optB88-vdW//rev-vdW-DF2 gives an adlayer of NH2 on Mo(321) (1.11 nm² cell) an average formation energy per adsorbate at a coverage of 12.6 nm⁻², relative to gas-phase NH3 and H2 of -0.93 eV and an average formation energy per adsorbate at a coverage of 16.2 nm⁻², relative to gas-phase NH3 and H2 of -0.58 eV. optB88-vdW//rev-vdW-DF2 predicts that an adlayer of OH on Si-terminated C54-TiSi2(111) (1.36 nm² cell) (remark: not checked against measurements; the surface itself rearranges) has an average formation energy per adsorbate at a coverage of 6.6 nm⁻², relative to gas-phase H2O and H2 of -1.19 eV. rev-vdW-DF2 gives a layer of adsorbed C5H7O2 on a Ru(10-15) slab (1.35 nm² cell, acac: acetylacetonate) (remark: not checked against measurements; a forced packing, past saturation) a coverage-dependent average formation energy per adsorbate, θ = 5.2 nm⁻², relative to CH4, H2O and H2 in the gas phase of 4.68 eV. optB88-vdW//rev-vdW-DF2 predicts that an overlayer of C atoms on hexagonal MoSi2(10-11) (Si termination) (1.07 nm² of surface per periodic cell) (remark: not checked against measurements; the surface itself rearranges; lies above a mixture of thinner and denser layers in rev-vdW-DF2) has an average formation energy per adsorbate at a coverage of 9.4 nm⁻², relative to gas-phase CH4 and H2 of 2.16 eV.